Formula; Space group; Functional; Electronic density of states near the Fermi level (within about 0.4 eV) [states/eV per atom]
triclinic Hf3Zr3CN3; P1, triclinic; vdW-DF-cx; 0.563